Simulation summary

Task: estimate the r²SCAN result for Cu7InAl6O14 [P6_3/m].
Answer: computed band gap 1.99 eV

Task: estimate the r²SCAN+rVV10 result for ordered Sn0.5Si0.5Se0.5S0.5 [P2_1/m].
Answer: bulk modulus 28 GPa

Q: What does r²SCAN give for Li5CuSi3O9 [P2_1]?
A: The net moment is 0.00 μB per atom.

Q: What does r²SCAN give for SnIrBr5 [P2_1]?
A: The shear modulus is 4 GPa and the Young's modulus is 11 GPa.